| compound | symmetry | system | method | result |
|---|---|---|---|---|
| ZnIr4Ca2Si3 | #115 | on the lattice of Ca2Ir4ZnGe3 | DFT (PBEsol) | D(E) averaged from about 0.2 eV below to about 0.2 eV above EF 0.340 states/eV per atom; isotropic shear modulus μ (Hill approximation) 51.23 GPa; E_VRH 135.1 GPa; elastic stiffness coefficient c11 193.6 GPa; elastic stiffness coefficient c12 84.91 GPa; elastic stiffness coefficient c13 94.87 GPa |
| W3NbS7Se | #156 | +0.75% biaxial strain in the (0001) plane | r²SCAN+D3(BJ) | cell volume per atom 18.8 Å^3/atom |